CCSD(T)//ωB97X-D3(BJ) predicts that the gas-phase dissociative ionization e⁻ + IrO2Cl2 → IrOCl2⁺ + O + 2 e⁻ (remark: not checked against measurements; some of this molecule's thresholds have a large triples correction) has a thermochemical onset at 0 K of 12.77 eV.